Computed values

| formula | space group | system | method | remark | result |
|---|---|---|---|---|---|
| Ni$_{2}$Si | Fm-3m, No. 225 | (1 1 0) surface plane, 13.2 Å thick layer | DFT-PBE | - | density of electronic states g(E) within roughly 0.2 eV on either side of the Fermi level 0.575 states/eV per atom |
| CeCu2SiGe | I4mm | - | DFT-PBEsol | doubtful | density of electronic states g(E) within roughly 0.2 eV on either side of the Fermi level 1.162 states/eV per atom; spin polarization near the Fermi level 64.11 % |
| Mg3Cd | P63/mmc | (0001) surface, 10.2 Å film | WC | - | density of electronic states g(E) within roughly 0.2 eV on either side of the Fermi level 0.466 states/eV per atom |
| Hg$_{3}$Li | - | (0001) thin film, about 7 Å thick, with gold in place of the outermost mercury | DFT-r2SCAN | - | density of electronic states g(E) within roughly 0.2 eV on either side of the Fermi level 0.347 states/eV per atom |